First-principles data

Formula & Space group & Case & Functional & Remark & Maximum zone-center phonon frequency (no LO-TO splitting) [cm^-1] \\
\hline
C8H20AsLiO4 & C2/c & - & rVV10 & without LO-TO splitting & 3055 \\
HfSeHBr & R3m & - & vdW-DF2 & without LO-TO splitting & 1036 \\
Pd6CoFe & P4/mmm & - & DFT-PBEsol & without LO-TO splitting & 230 \\
AlAsO4 & C2221 & - & DFT-PBEsol & without LO-TO splitting & 992 \\
CuMgCl3 & R-3 & - & PET-OMAD-S (machine-learned potential) & without LO-TO splitting & 315 \\
PtZnLa2O6 & C2/m & - & MACE-MPA-0 (machine-learned potential) & without LO-TO splitting & 594 \\
NbCo2Ge2 & I4/mmm & - & PET-OMat-S (machine-learned potential) & without LO-TO splitting & 339 \\
CdMg3Ba4 & P4/mmm & - & DFT-PBEsol & without LO-TO splitting & 157 \\
Tl4Rh6NbTi & Cmmm & - & DFT-PBEsol & without LO-TO splitting & 303 \\
AlPd3Au3Pt & C2/c & - & PET-OMat-S (machine-learned potential) & without LO-TO splitting & 221 \\
Ag2ClI & P3m1 & uniaxial strain ∥ [11-20]: +1% & DFT-PBEsol & without LO-TO splitting & 186 \\
GaIn3As2Sb2 & Pmm2 & - & DFT (LDA) & without LO-TO splitting & 229 \\
alpha-NbO2 & I41/a & - & DFT-PBEsol & without LO-TO splitting & 747 \\
C6H2Br2N2O & P212121 & external pressure of 2 GPa & r2SCAN+D3(BJ) & without LO-TO splitting & 3230 \\
Al4PBiSb2 & I-42m & - & MACE-MPA-0 (machine-learned potential) & without LO-TO splitting & 336 \\
CoIr4Zn & P4/mmm & - & DFT-PBEsol & without LO-TO splitting & 251 \\